First-principles data

## Co2Ni3 [R-3m]
PBEsol results
average DOS within approximately ±0.2 eV of the Fermi level: 1.148 states/eV per atom
electron spin polarization in an energy window around E_F: -72.57 %
G_H: 119.5 GPa
isotropic Young's modulus in the Voigt–Reuss–Hill (VRH) scheme: 306.4 GPa
elastic constant C11: 427.3 GPa
elastic constant C12: 158.3 GPa
expt.: Co0.4Ni0.6 (alloy, Fm-3m): Young's modulus 199.07 GPa (film, electrodeposited)

## ScAlGe [P4/nmm], (100) surface, 3.9 Å film
BEEF-vdW results
average DOS within approximately ±0.2 eV of the Fermi level: 0.842 states/eV per atom

## Y3NiIn5 [P-62m], (10-10) slab, t_film = 19.1 Å
HSEsol results
average DOS within approximately ±0.2 eV of the Fermi level: 0.371 states/eV per atom

## MgV5Ru6 [Immm], (001) slab, t_film = 12.6 Å
HSE06 results
average DOS within approximately ±0.2 eV of the Fermi level: 0.537 states/eV per atom

## Ir2ZnAl [Fm-3m]
r2SCAN results
average DOS within approximately ±0.2 eV of the Fermi level: 0.234 states/eV per atom
average band velocity magnitude at E_F: 10.34 10⁵ m/s

## MgCe2Cu2 [P4/mbm], (100) slab, t_film = 3.9 Å
r2SCAN+SOC results
average DOS within approximately ±0.2 eV of the Fermi level: 1.098 states/eV per atom
largest local spin magnetic moment μ_spin: 1.084 μB
maximum magnitude of the site-projected orbital moment: 0.223 μB

## Ta5Nb4Pt, (110) thin film, thickness ≈ 9 Å, indexed as {110} in the underlying cubic cell, V substituted for the outermost Nb
PBEsol results
average DOS within approximately ±0.2 eV of the Fermi level: 1.236 states/eV per atom

## Y2RhNiAl [Imm2], (100) slab, t_film = 8.2 Å
mBEEF results
average DOS within approximately ±0.2 eV of the Fermi level: 0.793 states/eV per atom

## VRu3 [Pm-3m], (111) slab, t_film = 13.0 Å
HSE06 results
average DOS within approximately ±0.2 eV of the Fermi level: 0.807 states/eV per atom

## Hf8Sn [I4/mmm], (100) surface, 9.5 Å film
r2SCAN+SOC results
remark: doubtful
average DOS within approximately ±0.2 eV of the Fermi level: 1.115 states/eV per atom

## CoNi3Cu2 [P3m1], (11-20) slab, t_film = 4.9 Å
HSE06 results
average DOS within approximately ±0.2 eV of the Fermi level: 0.324 states/eV per atom
electron spin polarization in an energy window around E_F: 2.81 %
largest local spin magnetic moment μ_spin: 2.257 μB

## CrRh4 [I4/m], (110) slab, t_film = 8.4 Å
r2SCAN results
remark: doubtful
average DOS within approximately ±0.2 eV of the Fermi level: 1.236 states/eV per atom
electron spin polarization in an energy window around E_F: 32.44 %
largest local spin magnetic moment μ_spin: 2.890 μB

## Y5ZrN6 [C2/m], (010) slab, t_film = 5.1 Å
HSE06 results
average DOS within approximately ±0.2 eV of the Fermi level: 0.188 states/eV per atom

## Au5Cu [P-62m]
optB88-vdW results
average DOS within approximately ±0.2 eV of the Fermi level: 0.309 states/eV per atom

## Zr8Sn, (110) thin film, thickness ≈ 14 Å, indexed as {100} in the underlying cubic cell, Hf substituted for the outermost Zr
r2SCAN results
average DOS within approximately ±0.2 eV of the Fermi level: 1.549 states/eV per atom

## Fe4NiAl5 [P4/mmm], (110) slab, t_film = 6.1 Å
BEEF-vdW results
average DOS within approximately ±0.2 eV of the Fermi level: 1.073 states/eV per atom
largest local spin magnetic moment μ_spin: 1.872 μB

## Ta3MoSi2 [Fmm2], (110) slab, t_film = 6.5 Å
vdW-DF3-opt2 results
average DOS within approximately ±0.2 eV of the Fermi level: 0.665 states/eV per atom

## Lu2Au2In [P4/mbm], (100) slab, t_film = 7.7 Å
r2SCAN+SOC results
remark: doubtful
average DOS within approximately ±0.2 eV of the Fermi level: 0.621 states/eV per atom

## Au2Ag3 [Immm], (001) surface, 7.2 Å film
LDA results
average DOS within approximately ±0.2 eV of the Fermi level: 0.288 states/eV per atom

## Pt3Au [P4/mmm]
r2SCAN results
average DOS within approximately ±0.2 eV of the Fermi level: 1.345 states/eV per atom
average band velocity magnitude at E_F: 3.407 10⁵ m/s

## Ti2Nb3Ru5, (100) thin film, thickness ≈ 13 Å, indexed as {211} in the underlying cubic cell, Co substituted for the outermost Ru
HSE06 results
average DOS within approximately ±0.2 eV of the Fermi level: 0.407 states/eV per atom

## TiTa2NbC4 [I-4m2]
HSE06 results
average DOS within approximately ±0.2 eV of the Fermi level: 0.273 states/eV per atom

## LaNi4Si2 [I4/mcm], (101) slab, t_film = 7.7 Å
PBEsol results
average DOS within approximately ±0.2 eV of the Fermi level: 0.701 states/eV per atom

## Mg3La3IrPd2 [P-62m], (10-10) surface, 13.0 Å film
r2SCAN results
average DOS within approximately ±0.2 eV of the Fermi level: 0.726 states/eV per atom

## Hf2NiC [Cmcm], (001) surface, 8.4 Å film
r2SCAN results
average DOS within approximately ±0.2 eV of the Fermi level: 0.652 states/eV per atom

## Y3FeAg, (010) thin film, about 8 Å thick, orientation given in the ordered crystal's axes, with zinc in place of the outermost silver
r2SCAN results
average DOS within approximately ±0.2 eV of the Fermi level: 1.008 states/eV per atom

## Ba3Sr3Ca [P6_3/m], (0001) slab, t_film = 10.3 Å
PBEsol results
average DOS within approximately ±0.2 eV of the Fermi level: 1.675 states/eV per atom

## Au2ZnGa2 [P-3m1], (0001) surface, 5.3 Å film
TASK results
average DOS within approximately ±0.2 eV of the Fermi level: 0.436 states/eV per atom

## ZrRhAs [P-62m], (10-10) slab, t_film = 17.2 Å
PBEsol results
remark: doubtful: the cell's symmetry or starting geometry may have kept it from a lower structure
average DOS within approximately ±0.2 eV of the Fermi level: 0.575 states/eV per atom

## Zr2CS MAX phase, (11-20) slab, t_film = 5.1 Å
LDA results
average DOS within approximately ±0.2 eV of the Fermi level: 0.490 states/eV per atom

## Ni5GeS2 [I4/mmm], two-dimensional (2D) nanosheet, thickness of 2 layers
r2SCAN results
average DOS within approximately ±0.2 eV of the Fermi level: 0.604 states/eV per atom

## TiMoC, (11-20) thin film, thickness ~8 Å, Zr replacing the outermost Ti atoms
PBEsol results
average DOS within approximately ±0.2 eV of the Fermi level: 0.770 states/eV per atom